Calculated properties

Hf2Pd intermetallic (Fd-3m), neutral Vac_Pd center, periodic cell with 24 atoms / HSE06 / DOS within ~0.4 eV of EF 0.716 states/eV per atom
barium triselenide (Cmcm), (001)-oriented surface, thickness t = 5.8 Å / r2SCAN+D4 / E_vac − E_VBM 4.95 eV
Mg2Cd3Te5 (magnesium cadmium telluride) (Cm), vanadium substituting for Cd (site 1 of 2), substitution level 1/9 / PBEsol / theoretical HOMO-LUMO gap 0.078 eV
Hf2Zr2Al3 intermetallic (Cmmm) / HSEsol / DOS within ~0.4 eV of EF 0.393 states/eV per atom